a-HfO2 (6.7 OH/nm²), reaction O-H* + Hf(NMe2)4 → O-Hf(NMe2)3* + HNMe2 (Hf(NMe2)4 = tetrakis(dimethylamido)hafnium) at a full inhibitor layer of butanethiol (bound by BuSH + OH* → C4H9S* + H2O; 3.3 per nm²), less one molecule per cell,, cell footprint 1.19 nm² by r2SCAN+rVV10 (remark: an unconfirmed saddle; one patch of a glass that a learned potential made) => reacting H-N distance at the transition state 1.50 angstrom, reacting Hf-O distance at the transition state 2.27 angstrom, reacting O-H distance at the transition state 1.09 angstrom, reacting Hf-N distance at the transition state 2.18 angstrom